Simulation summary

* monoclinic Au5 Ba16 Rh3 (Cm): DFT (r2SCAN) mean Bader basin volume (Ba) 46.2 Å³, mean Bader basin volume (Rh) 43.4 Å³, mean Bader basin volume (Au) 51.1 Å³
* monoclinic C10H14ClNO3 (P2_1): r2SCAN+rVV10 elastic constant (C46) 1.2 GPa
* orthorhombic Si1 Sn3 V12 (Pmmm), 119Sn nuclear gamma resonance (NGR) spectrum: DFT (r2SCAN) mean isomer shift against CaSnO3 or SnO2 1.45 mm/s
* orthorhombic Al1 Ir5 (Cmmm): DFT (r2SCAN) states at Fermi level with spin-orbit coupling 0.75 per eV per atom, cohesive energy with spin-orbit coupling 6.19 eV/atom
* rhombohedral Ag3 Se3 Y1 (R-3): r2SCAN shifted to the HSE06 gap refractive index at 589 nm (across c) 3.02, refractive index at 589 nm (along c) 3.38
* triclinic C6H9NO7S (P-1): hybrid DFT (HSE06) calculated band gap 4.2 eV
* monoclinic Bi1 Cr1 I6 (C2): r2SCAN+U+rVV10 shifted to the HSE06 gap calculated onset above band gap 0.28 eV, onset of direct absorption at 10 per μm 2.32 eV, direct absorption at 589 nm 3.4 per μm, efficiency of an ideal solar cell 0.5 μm thick by direct absorption 19.1 %
* hexagonal Gd5 Sb3 (P6_3/mcm), 121Sb nuclear gamma resonance (NGR) spectrum: r2SCAN+rVV10 isomer shift against InSb (Sb) 1.62 mm/s, quadrupole coupling (Sb) -2.86 mm/s, field gradient Vzz (Sb) 6.51 ×10²¹ V/m², field gradient's asymmetry (Sb) 0.33
* orthorhombic C1 Ga1 Hf3 (Cmcm): DFT (r2SCAN) states at the Fermi level per eV per atom of its element (Hf 5d) 0.65, states at the Fermi level per eV per atom of its element (Ga 4s) 0.016, states at the Fermi level per eV per atom of its element (Ga 4p) 0.19, states at the Fermi level per eV per atom of its element (C 2p) 0.068
* orthorhombic Au5 La6 Zn1 (Immm): DFT (r2SCAN) interband ε2 (0.5 eV) 59, interband ε2 (0.75 eV) 34, interband ε2 (1 eV) 26, interband ε2 (1.25 eV) 20, interband ε2 (1.5 eV) 17, interband ε2 (2 eV) 18
* monoclinic C13H18BrNO2 (P2_1): r2SCAN+rVV10 shifted to the HSE06 gap onset of direct absorption at 1 per μm 5.27 eV, calculated onset above band gap 0.07 eV, onset of direct absorption at 10 per μm 5.30 eV, direct absorption at 589 nm 0.00 per μm, efficiency of an ideal solar cell 0.5 μm thick by direct absorption 0.0 %
* orthorhombic Bi1 Cs1 Tl2 (Pmmn): r2SCAN+rVV10 nearest neighbours (Tl–Bi) 3.20 Å, nearest neighbours (Cs–Tl) 3.84 Å
* monoclinic Cu1 In1 Mg2 Se4 (Cm): r2SCAN+rVV10 elastic constant (C44) 16.6 GPa, elastic constant (C55) 21.6 GPa, elastic constant (C66) 15.7 GPa, elastic constant (C15) 4.1 GPa, elastic constant (C25) -3.2 GPa, elastic constant (C35) -2.7 GPa
* monoclinic Nd1 S3 Tm1 (P2_1/m): hybrid DFT (HSE06) (remark: 4f levels left out) calculated band gap 1.4 eV
* monoclinic Ca1 Eu3 O12 V4 (Pm): r2SCAN+U net moment 0.3 μB/atom
* monoclinic Bi1 Cl1 O3 Ti1 (C2/m): r2SCAN+rVV10 mean Bader charge (Bi) 1.98 e, mean Bader charge (Ti) 2.35 e, mean Bader charge (O) -1.21 e, mean Bader charge (Cl) -0.69 e
* trigonal Bi1 F6 Mn1 Rb1 (P312): r2SCAN+U mean electron mass 1.10 m_e
* CaCr4(PO4)4 (P1): r2SCAN+U bulk modulus 74 GPa
* K3NiO2 (P41212): DFT (r2SCAN) shear modulus 13.4 GPa, Young's modulus 34.4 GPa, Poisson ratio 0.29, density 2.77 g/cm³, hydrostatic bulk modulus 25.1 GPa, universal anisotropy index 1.0
* tetragonal Ca1 Se2 Te1 (P4/mmm): r2SCAN+rVV10 permittivity at 633 nm (ε1) -14, permittivity at 633 nm (ε2) 1.1
* rhombohedral Ag1 C2 Fe1 O6 (R-3): r2SCAN+U elastic constant (C15) -0.9 GPa
* tetragonal Ba3 Br8 Eu1 (I4/mmm): r2SCAN+rVV10 energy above hull 31 meV/atom, cohesive energy 4.21 eV/atom, density 4.60 g/cm³
* tetragonal B2 C1 Rh2 Tb1 (I4/mmm): DFT (r2SCAN) mean Bader charge (Tb) 1.83 e, mean Bader charge (Rh) -0.49 e, mean Bader charge (B) 0.77 e, mean Bader charge (C) -2.40 e
* monoclinic Na2 Re3 S6 (C2/c): hybrid DFT (HSE06) calculated least direct gap 2.30 eV, calculated band gap with spin-orbit coupling 2.24 eV, calculated least direct gap with spin-orbit coupling 2.24 eV
* UCoSn (P-62m): DFT (r2SCAN) energy of formation -0.2 eV/atom
* tetragonal Cu6 Mg2 P5 (I4/mmm): DFT (r2SCAN) interband ε2 (0.5 eV) 20, interband ε2 (0.75 eV) 9.5, interband ε2 (1 eV) 5.5, interband ε2 (1.25 eV) 4.3, interband ε2 (1.5 eV) 5.3, interband ε2 (2 eV) 14
* triclinic C12H14O16Zn3 (P-1): r2SCAN+rVV10 shifted to the HSE06 gap refractive index at long wavelengths 1.62, electronic permittivity 2.62, refractive index at 589 nm 1.63, birefringence at long wavelengths 0.154, birefringence at 589 nm 0.162, Abbe number 63
* tetragonal Al4 Cr1 (I4/m): DFT (r2SCAN) absorption of a small sphere in water (400 to 700 nm) 9.3 μm²/μm³, absorption of a small sphere in water (700 to 1350 nm) 2.9 μm²/μm³
* SrSc4Ag5 (P4/mmm): DFT (r2SCAN) field gradient Vzz (Sr) -8.13 ×10²¹ V/m², field gradient's asymmetry (Sr) 0.00, quadrupole coupling size (Sr) 60.0 MHz, highest NQR line (Sr) 9.99 MHz
* tetragonal Ag5 Ca1 Sc4 (P4/mmm): DFT (r2SCAN) resistivity times mean free path along worst axis 19.9 ×10⁻¹⁶ Ω m²
* orthorhombic Ba2 Ge1 Te5 (Pnma): r2SCAN+rVV10 calculated band gap with spin-orbit coupling 0.00 eV
* monoclinic C2 Cs1 K2 O6 (C2/m): DFT (r2SCAN) field gradient Vzz (Cs) -15.6 ×10²¹ V/m², field gradient's asymmetry (Cs) 0.59, quadrupole coupling size (Cs) 1.29 MHz, highest NQR line (Cs) 0.266 MHz, field gradient Vzz (K) 1.76 ×10²¹ V/m², field gradient's asymmetry (K) 0.19